Calculated properties

## HfZr2Fe9 (space group R-3m)
DFT-r2SCAN results
⟨V_Bader⟩(Hf): 14.9 Å^3
⟨V_Bader⟩(Zr): 14.2 Å^3
⟨V_Bader⟩(Fe): 14.1 Å^3

## SrLaCoO4 (space group I4mm)
r²SCAN+U results
⟨V_Bader⟩(Sr): 15.5 Å^3
⟨V_Bader⟩(La): 17.7 Å^3
⟨V_Bader⟩(Co): 7.1 Å^3
⟨V_Bader⟩(O): 12.2 Å^3

## Er(ClO4)3·H2O (space group P-1)
DFT-r2SCAN results
⟨V_Bader⟩(Er): 12.3 Å^3
⟨V_Bader⟩(H): 2.1 Å^3
⟨V_Bader⟩(Cl): 5.1 Å^3
⟨V_Bader⟩(O): 15.4 Å^3

## ScGaAl2O6 (space group C2/c)
DFT-r2SCAN results
⟨V_Bader⟩(Sc): 8.2 Å^3
⟨V_Bader⟩(Ga): 7.2 Å^3
⟨V_Bader⟩(Al): 3.6 Å^3
⟨V_Bader⟩(O): 13.9 Å^3

## SrRhCuIn (space group R3m)
DFT-r2SCAN results
⟨V_Bader⟩(Sr): 21.5 Å^3
⟨V_Bader⟩(Rh): 27.3 Å^3
⟨V_Bader⟩(Cu): 19.9 Å^3
⟨V_Bader⟩(In): 25.2 Å^3

## ScPdAl4 (space group Cmcm)
DFT-r2SCAN results
⟨V_Bader⟩(Sc): 12.4 Å^3
⟨V_Bader⟩(Pd): 32.0 Å^3
⟨V_Bader⟩(Al): 14.7 Å^3

## UHO (space group F-43m)
DFT-r2SCAN results
⟨V_Bader⟩(U): 19.6 Å^3
⟨V_Bader⟩(O): 13.3 Å^3
⟨V_Bader⟩(H): 7.9 Å^3

## HgSnCl2 (space group R-3m)
r²SCAN+rVV10 results
⟨V_Bader⟩(Hg): 44.8 Å^3
⟨V_Bader⟩(Sn): 22.3 Å^3
⟨V_Bader⟩(Cl): 31.3 Å^3

## Na2NpPuCl8 (space group P2/m)
r²SCAN+U results
⟨V_Bader⟩(Na): 9.6 Å^3
⟨V_Bader⟩(Np): 21.4 Å^3
⟨V_Bader⟩(Pu): 20.8 Å^3
⟨V_Bader⟩(Cl): 35.8 Å^3

## Au6InAl (space group C2/m)
DFT-r2SCAN results
⟨V_Bader⟩(Au): 20.4 Å^3
⟨V_Bader⟩(In): 15.7 Å^3
⟨V_Bader⟩(Al): 6.8 Å^3

## Zn3Ga2Cr12Se24 (space group I-4m2)
DFT-r2SCAN results
⟨V_Bader⟩(Zn): 15.0 Å^3
⟨V_Bader⟩(Ga): 15.3 Å^3
⟨V_Bader⟩(Cr): 10.7 Å^3
⟨V_Bader⟩(Se): 28.0 Å^3

## ZnRh2Se4 (space group Fd-3m)
DFT-r2SCAN results
⟨V_Bader⟩(Zn): 15.9 Å^3
⟨V_Bader⟩(Rh): 15.3 Å^3
⟨V_Bader⟩(Se): 24.1 Å^3